{"formula": "ferroelectric orthorhombic (Pca2_1) ZrO2(001) sandwiched between RuAl(110) electrodes under short-circuit conditions", "case": "8 cation planes thick, CsCl-type RuAl strained to fit the film, abrupt single-domain model, polarization counted from cubic fluorite, at the interface that the polarization points away from", "xc": "r²SCAN+rVV10", "remark": "not checked against measurements", "distance between the film's outermost cation plane and the first electrode plane [Å]": 2.74, "vertical buckling in the electrode's terminating layer at the interface [Å]": 0.25, "Bader charge per unit area of the electrode half nearer the interface [e/nm²]": 4.16, "average Bader charge per O atom in the film's outermost O layer [e]": -1.40, "maximum vertical offset Δz of the film's O from its outermost cations (positive toward the electrode) [Å]": 1.58}
{"formula": "a shorted capacitor of wurtzite Al0.67Sc0.33N (0001) between Pt(111) electrodes", "case": "8 cation planes thick, ordered alloy with zigzag chains of the rarer cation, fcc Pt strained to fit the film, abrupt single-domain model, at the interface that the polarization points away from", "xc": "r²SCAN+rVV10", "remark": "not checked against measurements", "distance between the film's outermost cation plane and the first electrode plane [Å]": 2.58, "vertical buckling in the electrode's terminating layer at the interface [Å]": 0.40, "Bader charge per unit area of the electrode half nearer the interface [e/nm²]": 0.66, "average Bader charge per N atom in the film's outermost N layer [e]": -1.82, "maximum vertical offset Δz of the film's N from its outermost cations (positive toward the electrode) [Å]": 0.51}
{"formula": "a shorted capacitor of tetragonal (P4mm) PbTiO3 (001) between Ir-ended IrAl(001) electrodes", "case": "17 cation planes thick, ending in PbO, CsCl-type IrAl strained to fit the film, abrupt single-domain model, at the interface that the polarization points toward", "xc": "r²SCAN+rVV10", "remark": "not checked against measurements; the electrode is strained by up to 8.3%", "distance between the film's outermost cation plane and the first electrode plane [Å]": 2.65, "vertical buckling in the electrode's terminating layer at the interface [Å]": 0.05, "Bader charge per unit area of the electrode half nearer the interface [e/nm²]": -1.69, "average Bader charge per O atom in the film's outermost O layer [e]": -1.16, "maximum vertical offset Δz of the film's O from its outermost cations (positive toward the electrode) [Å]": -0.51}
{"formula": "a shorted capacitor of tetragonal (P4mm) KNbO3 (001) between Al(001) electrodes", "case": "16 cation planes thick, ending in NbO2 below and KO above, fcc Al strained to fit the film, abrupt single-domain model, polarized away from the top interface, at the interface that the polarization points toward", "xc": "r²SCAN+rVV10", "remark": "not checked against measurements; an electrode reconstructed", "distance between the film's outermost cation plane and the first electrode plane [Å]": 2.05, "vertical buckling in the electrode's terminating layer at the interface [Å]": 0.00, "Bader charge per unit area of the electrode half nearer the interface [e/nm²]": 5.62, "average Bader charge per O atom in the film's outermost O layer [e]": -1.41, "maximum vertical offset Δz of the film's O from its outermost cations (positive toward the electrode) [Å]": 0.06}
{"formula": "ferroelectric orthorhombic (Pca2_1) HfO2(001) sandwiched between CoAl(110) electrodes under short-circuit conditions", "case": "8 cation planes thick, CsCl-type CoAl strained to fit the film, abrupt single-domain model, polarization counted from cubic fluorite, at the interface that the polarization points away from", "xc": "r²SCAN+rVV10", "remark": "not checked against measurements; the electrode is strained by up to 7.3%", "distance between the film's outermost cation plane and the first electrode plane [Å]": 2.83, "vertical buckling in the electrode's terminating layer at the interface [Å]": 0.85, "Bader charge per unit area of the electrode half nearer the interface [e/nm²]": 4.71, "average Bader charge per O atom in the film's outermost O layer [e]": -1.45, "maximum vertical offset Δz of the film's O from its outermost cations (positive toward the electrode) [Å]": 1.43}
{"formula": "a shorted capacitor of polar (Pca21) Hf0.5Zr0.5O2 (001) between Si-ended CoSi2(001) electrodes", "case": "10 cation planes thick, ordered alloy, fluorite-type CoSi2 strained to fit the film, abrupt single-domain model, polarization counted from cubic fluorite, at the interface that the polarization points toward", "xc": "r²SCAN+rVV10", "remark": "not checked against measurements; the electrode is strained by up to 5.1%", "distance between the film's outermost cation plane and the first electrode plane [Å]": 2.31, "vertical buckling in the electrode's terminating layer at the interface [Å]": 0.07, "Bader charge per unit area of the electrode half nearer the interface [e/nm²]": 1.62, "average Bader charge per O atom in the film's outermost O layer [e]": -1.49, "maximum vertical offset Δz of the film's O from its outermost cations (positive toward the electrode) [Å]": 0.62}
{"formula": "a shorted capacitor of polar (Pca21) Hf0.5Zr0.5O2 (001) between W(110) electrodes", "case": "8 cation planes thick, ordered alloy, bcc W strained to fit the film, abrupt single-domain model, polarization counted from cubic fluorite, with Nb in place of all the outermost cations and 1/2 O added for each outermost cation at its top interface, polarized away from the top interface, at the interface that the polarization points toward", "xc": "r²SCAN+rVV10", "remark": "not checked against measurements", "distance between the film's outermost cation plane and the first electrode plane [Å]": 2.55, "vertical buckling in the electrode's terminating layer at the interface [Å]": 0.34, "Bader charge per unit area of the electrode half nearer the interface [e/nm²]": -0.03, "average Bader charge per O atom in the film's outermost O layer [e]": -1.26, "maximum vertical offset Δz of the film's O from its outermost cations (positive toward the electrode) [Å]": 0.90}
{"formula": "MFM capacitor at V = 0 (film: Pca21 HfO2 (001), both electrodes: W (110))", "case": "4 cation planes thick, bcc W strained to fit the film, abrupt single-domain model, polarization counted from cubic fluorite, at the interface that the polarization points away from", "xc": "r²SCAN+rVV10", "remark": "not checked against measurements", "distance between the film's outermost cation plane and the first electrode plane [Å]": 2.81, "vertical buckling in the electrode's terminating layer at the interface [Å]": 0.22, "Bader charge per unit area of the electrode half nearer the interface [e/nm²]": 3.29, "average Bader charge per O atom in the film's outermost O layer [e]": -1.25, "maximum vertical offset Δz of the film's O from its outermost cations (positive toward the electrode) [Å]": 1.50}
{"formula": "a shorted capacitor of wurtzite AlN (0001) between Rh(110) electrodes", "case": "8 cation planes thick, fcc Rh strained to fit the film, abrupt single-domain model, at the interface that the polarization points toward", "xc": "r²SCAN+rVV10", "remark": "not checked against measurements", "distance between the film's outermost cation plane and the first electrode plane [Å]": 1.90, "vertical buckling in the electrode's terminating layer at the interface [Å]": 0.17, "Bader charge per unit area of the electrode half nearer the interface [e/nm²]": -6.23, "average Bader charge per N atom in the film's outermost N layer [e]": -2.32, "maximum vertical offset Δz of the film's N from its outermost cations (positive toward the electrode) [Å]": -0.54}
{"formula": "short-circuited WN(0001)/ZrO2(111)/WN(0001) capacitor with a polar Pca2_1 film and N-terminated electrodes", "case": "6 cation planes thick, NiAs-type WN strained to fit the film, abrupt single-domain model, polarization counted from cubic fluorite, at the interface that the polarization points away from", "xc": "r²SCAN+rVV10", "remark": "not checked against measurements; an electrode reconstructed", "distance between the film's outermost cation plane and the first electrode plane [Å]": 2.62, "vertical buckling in the electrode's terminating layer at the interface [Å]": 0.12, "Bader charge per unit area of the electrode half nearer the interface [e/nm²]": -1.73, "average Bader charge per O atom in the film's outermost O layer [e]": -1.12, "maximum vertical offset Δz of the film's O from its outermost cations (positive toward the electrode) [Å]": 1.26}
{"formula": "a shorted capacitor of tetragonal (P4mm) BaTiO3 (001) between Co-ended CoAl(001) electrodes", "case": "17 cation planes thick, ending in BaO, CsCl-type CoAl strained to fit the film, abrupt single-domain model, at the interface that the polarization points away from", "xc": "r²SCAN+rVV10", "remark": "not checked against measurements", "distance between the film's outermost cation plane and the first electrode plane [Å]": 2.31, "vertical buckling in the electrode's terminating layer at the interface [Å]": 0.27, "Bader charge per unit area of the electrode half nearer the interface [e/nm²]": 0.75, "average Bader charge per O atom in the film's outermost O layer [e]": -1.28, "maximum vertical offset Δz of the film's O from its outermost cations (positive toward the electrode) [Å]": 0.24}
{"formula": "(0001)-oriented wurtzite-type GaN between Zr(0001) electrodes at zero bias", "case": "8 cation planes thick, hcp Zr strained to fit the film, single domain, at the interface that the polarization points away from", "xc": "r²SCAN+rVV10", "remark": "not checked against measurements; an electrode reconstructed; an interface reacted", "distance between the film's outermost cation plane and the first electrode plane [Å]": 2.18, "vertical buckling in the electrode's terminating layer at the interface [Å]": 0.00, "Bader charge per unit area of the electrode half nearer the interface [e/nm²]": 27.65, "average Bader charge per N atom in the film's outermost N layer [e]": -1.91, "maximum vertical offset Δz of the film's N from its outermost cations (positive toward the electrode) [Å]": 3.47}
{"formula": "short-circuited Cu/PbZr0.5Ti0.5O3/Cu heterostructure (tetragonal P4mm film, all layers (001)-oriented)", "case": "17 cation planes thick, ending in PbO, ordered alloy, fcc Cu strained to fit the film, single domain, at the interface that the polarization points toward", "xc": "r²SCAN+rVV10", "remark": "not checked against measurements; an interface reacted", "distance between the film's outermost cation plane and the first electrode plane [Å]": 2.44, "vertical buckling in the electrode's terminating layer at the interface [Å]": 0.14, "Bader charge per unit area of the electrode half nearer the interface [e/nm²]": -0.97, "average Bader charge per O atom in the film's outermost O layer [e]": -1.20, "maximum vertical offset Δz of the film's O from its outermost cations (positive toward the electrode) [Å]": -0.49}
{"formula": "a shorted capacitor of wurtzite AlN (0001) between O-ended RuO2(100) electrodes", "case": "8 cation planes thick, rutile RuO2 strained to fit the film, single domain, at the interface that the polarization points away from", "xc": "r²SCAN+rVV10", "remark": "not checked against measurements; an electrode reconstructed; an interface reacted", "distance between the film's outermost cation plane and the first electrode plane [Å]": 0.99, "vertical buckling in the electrode's terminating layer at the interface [Å]": 2.32, "Bader charge per unit area of the electrode half nearer the interface [e/nm²]": -5.07, "average Bader charge per N atom in the film's outermost N layer [e]": -1.48, "maximum vertical offset Δz of the film's N from its outermost cations (positive toward the electrode) [Å]": 2.44}
{"formula": "a shorted capacitor of tetragonal (P4mm) BaTiO3 (001) between SrO-ended SrIrO3(001) electrodes", "case": "17 cation planes thick, ending in TiO2, cubic perovskite SrIrO3 strained to fit the film, abrupt single-domain model, at the interface that the polarization points away from", "xc": "r²SCAN+rVV10", "remark": "not checked against measurements", "distance between the film's outermost cation plane and the first electrode plane [Å]": 1.96, "vertical buckling in the electrode's terminating layer at the interface [Å]": 0.08, "Bader charge per unit area of the electrode half nearer the interface [e/nm²]": 1.36, "average Bader charge per O atom in the film's outermost O layer [e]": -1.32, "maximum vertical offset Δz of the film's O from its outermost cations (positive toward the electrode) [Å]": 0.11}
{"formula": "TiN(001)/P4mm-BaTiO3(001)/TiN(001) capacitor under short-circuit boundary conditions", "case": "17 cation planes thick, ending in TiO2, rock-salt TiN strained to fit the film, abrupt single-domain model, at the interface that the polarization points away from", "xc": "r²SCAN+rVV10", "remark": "not checked against measurements; the electrode is strained by up to 6.1%", "distance between the film's outermost cation plane and the first electrode plane [Å]": 2.21, "vertical buckling in the electrode's terminating layer at the interface [Å]": 0.20, "Bader charge per unit area of the electrode half nearer the interface [e/nm²]": 2.48, "average Bader charge per O atom in the film's outermost O layer [e]": -1.29, "maximum vertical offset Δz of the film's O from its outermost cations (positive toward the electrode) [Å]": 0.13}
{"formula": "shorted BaTiO3 FeCAP (P4mm phase, (001) orientation) with SrO-terminated SrRuO3(001) on both sides", "case": "17 cation planes thick, ending in TiO2, cubic perovskite SrRuO3 strained to fit the film, abrupt single-domain model, at the interface that the polarization points away from", "xc": "r²SCAN+rVV10", "remark": "not checked against measurements", "distance between the film's outermost cation plane and the first electrode plane [Å]": 1.95, "vertical buckling in the electrode's terminating layer at the interface [Å]": 0.06, "Bader charge per unit area of the electrode half nearer the interface [e/nm²]": 1.61, "average Bader charge per O atom in the film's outermost O layer [e]": -1.31, "maximum vertical offset Δz of the film's O from its outermost cations (positive toward the electrode) [Å]": 0.10}
{"formula": "shorted PbTiO3 FeCAP (P4mm phase, (001) orientation) with RuO2-terminated SrRuO3(001) on both sides", "case": "17 cation planes thick, ending in PbO, cubic perovskite SrRuO3 strained to fit the film, abrupt single-domain model, with Ba in place of all the outermost cations at its top interface, polarized toward the top interface, at the interface that the polarization points away from", "xc": "r²SCAN+rVV10", "remark": "not checked against measurements", "distance between the film's outermost cation plane and the first electrode plane [Å]": 2.25, "vertical buckling in the electrode's terminating layer at the interface [Å]": 0.10, "Bader charge per unit area of the electrode half nearer the interface [e/nm²]": -0.14, "average Bader charge per O atom in the film's outermost O layer [e]": -1.13, "maximum vertical offset Δz of the film's O from its outermost cations (positive toward the electrode) [Å]": 0.22}
{"formula": "MFM capacitor at V = 0 (film: Pca21 Hf0.5Zr0.5O2 (001), both electrodes: Mo (110))", "case": "8 cation planes thick, ordered alloy, bcc Mo strained to fit the film, abrupt single-domain model, polarization counted from cubic fluorite, with 1/6 O removed for each outermost cation at its top interface, polarized away from the top interface, at the interface that the polarization points away from", "xc": "r²SCAN+rVV10", "remark": "not checked against measurements", "distance between the film's outermost cation plane and the first electrode plane [Å]": 2.77, "vertical buckling in the electrode's terminating layer at the interface [Å]": 0.29, "Bader charge per unit area of the electrode half nearer the interface [e/nm²]": 1.82, "average Bader charge per O atom in the film's outermost O layer [e]": -1.25, "maximum vertical offset Δz of the film's O from its outermost cations (positive toward the electrode) [Å]": 1.34}
{"formula": "shorted KNbO3 FeCAP (P4mm phase, (001) orientation) with MoO2-terminated SrMoO3(001) on both sides", "case": "17 cation planes thick, ending in KO, cubic perovskite SrMoO3 strained to fit the film, abrupt single-domain model, at the interface that the polarization points toward", "xc": "r²SCAN+rVV10", "remark": "not checked against measurements", "distance between the film's outermost cation plane and the first electrode plane [Å]": 2.01, "vertical buckling in the electrode's terminating layer at the interface [Å]": 0.07, "Bader charge per unit area of the electrode half nearer the interface [e/nm²]": 0.71, "average Bader charge per O atom in the film's outermost O layer [e]": -1.15, "maximum vertical offset Δz of the film's O from its outermost cations (positive toward the electrode) [Å]": -0.02}
{"formula": "wurtzite Al0.67Sc0.33N(0001) capacitor with short-circuited Al(111) electrodes", "case": "8 cation planes thick, ordered alloy with zigzag chains of the rarer cation, fcc Al strained to fit the film, abrupt single-domain model, with 1/3 H added for each outermost cation at its top interface, polarized toward the top interface, at the interface that the polarization points away from", "xc": "r²SCAN+rVV10", "remark": "not checked against measurements; an electrode reconstructed", "distance between the film's outermost cation plane and the first electrode plane [Å]": 2.58, "vertical buckling in the electrode's terminating layer at the interface [Å]": 0.87, "Bader charge per unit area of the electrode half nearer the interface [e/nm²]": 5.56, "average Bader charge per N atom in the film's outermost N layer [e]": -2.29, "maximum vertical offset Δz of the film's N from its outermost cations (positive toward the electrode) [Å]": 0.58}
{"formula": "ferroelectric orthorhombic (Pca2_1) ZrO2(001) sandwiched between short-circuited Co-terminated CoSi2(001) electrodes", "case": "8 cation planes thick, fluorite-type CoSi2 strained to fit the film, abrupt single-domain model, polarization counted from cubic fluorite, at the interface that the polarization points toward", "xc": "r²SCAN+rVV10", "remark": "not checked against measurements; the film reconstructed here", "distance between the film's outermost cation plane and the first electrode plane [Å]": 1.75, "vertical buckling in the electrode's terminating layer at the interface [Å]": 0.00, "Bader charge per unit area of the electrode half nearer the interface [e/nm²]": -2.12, "average Bader charge per O atom in the film's outermost O layer [e]": -1.28, "maximum vertical offset Δz of the film's O from its outermost cations (positive toward the electrode) [Å]": -0.02}
{"formula": "a shorted capacitor of wurtzite GaN (0001) between Si-ended CoSi2(111) electrodes", "case": "8 cation planes thick, fluorite-type CoSi2 strained to fit the film, abrupt single-domain model, at the interface that the polarization points toward", "xc": "r²SCAN+rVV10", "remark": "not checked against measurements; an electrode reconstructed", "distance between the film's outermost cation plane and the first electrode plane [Å]": 2.23, "vertical buckling in the electrode's terminating layer at the interface [Å]": 0.03, "Bader charge per unit area of the electrode half nearer the interface [e/nm²]": -1.85, "average Bader charge per N atom in the film's outermost N layer [e]": -1.57, "maximum vertical offset Δz of the film's N from its outermost cations (positive toward the electrode) [Å]": -0.67}
{"formula": "wurtzite-structured AlN(0001) thin film with boron-terminated ZrB2(0001) top and bottom electrodes shorted together", "case": "8 cation planes thick, AlB2-type ZrB2 strained to fit the film, abrupt single-domain model, at the interface that the polarization points toward", "xc": "r²SCAN+rVV10", "remark": "not checked against measurements", "distance between the film's outermost cation plane and the first electrode plane [Å]": 2.21, "vertical buckling in the electrode's terminating layer at the interface [Å]": 0.02, "Bader charge per unit area of the electrode half nearer the interface [e/nm²]": -6.73, "average Bader charge per N atom in the film's outermost N layer [e]": -2.39, "maximum vertical offset Δz of the film's N from its outermost cations (positive toward the electrode) [Å]": -0.62}